{"compound": "Ca2PtAu", "space_group": "Amm2", "method": "DFT (PBEsol)", "heat of formation [eV/atom]": -0.80}